Rh2TaTi5 (I4/mmm, No. 139) / r²SCAN / Ti–Rh nearest-neighbor distance 2.74 Å / Ti–Ta nearest-neighbor distance 2.74 Å / nearest-neighbour Ti–Ti distance 2.74 Å
AgB3F12 (R3c, No. 161) / r2SCAN shifted to the HSE06 gap / index of refraction at 589 nm for light polarized perpendicular to the c-axis 2.26 / c-axis refractive index at 589 nm 2.47